Simulation summary

orthorhombic Co3Fe3Mn2 in Pmm2
functional: DFT-LDA
remark: doubtful: it includes the strain energy of another functional's geometry
ΔH_f: -0.1 eV/atom

Rb2TeCl3Br3 in R3m, on the lattice of K2TeCl3Br3
functional: DFT-LDA
calculated E_g (direct): 2.334 eV

orthorhombic ordered Al0.5Ga0.5P0.5As0.5 in Pmc2_1, at 1.5 gigapascals
functional: HSE06@PBE
calculated E_gap: 1.8 eV

MoS2, sheet
functional: GGA-PBE
ionisation energy: 5.9 eV

trigonal In3Pt2 in P-3m1
functional: GGA-PBE
mean density of states in a window of roughly ±0.2 eV centred on E_F: 0.249 states/eV per atom
Drude plasma energy ħω_p averaged over directions: 5.103 eV
unscreened plasma energy in the basal plane: 5.551 eV
Drude plasma energy ħω_p along the c axis: 4.061 eV
ρ_0λ averaged over transport directions: 18.52 10⁻¹⁶ Ω m²
basal-plane ρλ: 15.96 10⁻¹⁶ Ω m²

MoO3, two-dimensional structure, biaxial in-plane strain ε = -1%
functional: GGA-PBEsol
calculated E_gap: 1.5 eV

NbMoAl6 in Cmmm
functional: r²SCAN
lattice parameter a: 5.378 Å
b lattice parameter: 8.444 Å
c-axis length: 5.381 Å
density ρ: 4.767 g/cm³
nearest-neighbor distance averaged over all atoms: 2.685 Å

ScVBr6 in P-31m, +1% uniaxial strain along [1-100]
functional: rVV10
mean atomic volume: 30 A^3/atom